compound, system, method, remark, zinc-67 quadrupolar coupling C_Q [MHz], quadrupole asymmetry parameter η
amorphous InGaZnO4, "Zn atom (bonded to 4 O; 3.72 Å from the defect) at interstitial H (charge -1; as H on metal; nearest metals Zn at 1.7 Å, Zn at 1.7 Å, Zn at 2.6 Å, Zn at 2.8 Å and Zn at 3.3 Å)", r2SCAN meta-GGA, such values missed their lab check; a learned potential made the glass; usually not the lowest form at this charge; includes a lasting rearrangement of the glass, 33.5, 0.69